Q: What does r2SCAN give for SrAgGa in P-6m2?
A: The lowest plasmon energy is 2.03 eV and the transparency window width above the plasmon energy is 0.00 eV.

Q: What does HSE06 with spin–orbit coupling give for AgCuTiTe3 in C2/m?
A: The intrinsic S(600 K) along the σ_max axis is 3 uV/K and the intrinsic S(900 K) along the σ_max axis is 7 uV/K.

Q: What does r2SCAN give for Zn₅Ce in P6/mmm?
A: The avg. Bader charge (Ce) is 1.38 e and the avg. Bader charge (Zn) is -0.28 e.

Task: estimate the r2SCAN+rVV10 result for Pbcm CaNb2O4(100) on P-4m2 AlGaAs2(100) [zincblende (110)].
Answer: work of separation W_sep 0.80 J m⁻² and interfacial dipole shift -0.61 eV

Q: What does r2SCAN with spin–orbit coupling give for PdNiFe₂N in P4/mmm?
A: The orbital moment of Fe for c-axis magnetisation is 0.058 μ_B, the orbital moment of Pd for c-axis magnetisation is 0.036 μ_B and the m_orb(Fe) for M ∥ a is 0.046 μ_B.

Task: estimate the r2SCAN+U result for UHgBr₆ in P-1.
Answer: main component V_zz of the EFG tensor at Hg -31.1 ×10²¹ V/m², η_Q(Hg) 0.13, abs(C_Q) for Hg 291 MHz and frequency of the uppermost Hg NQR line 146 MHz

Task: estimate the r2SCAN+rVV10 result for the 197Au Mössbauer spectrum of Au₂PdTe₆ in P-31m.
Answer: quadrupole splitting ΔE_Q of Au 0.52 mm/s, main component V_zz of the EFG tensor at Au 4.94 ×10²¹ V/m² and η_Q(Au) 0.00

Task: estimate the r2SCAN with spin–orbit coupling result for GaIn₂BiS₆ in P2₁/m.
Answer: relaxation-time-normalized electrical conductivity of the undoped crystal along its most conductive axis at 900 K 0.00015 ×10¹⁸ per Ω m s, undoped σ/τ along the second-best conducting axis at 900 K 3.9e-05 ×10¹⁸ per Ω m s and undoped conductivity-to-relaxation-time ratio in the third most conductive principal direction at 900 K 2.5e-05 ×10¹⁸ per Ω m s